{"formula": "Zr₄PbGe", "sg": "Imma", "xc": "GAM", "formation energy per atom [eV/atom]": -0.20}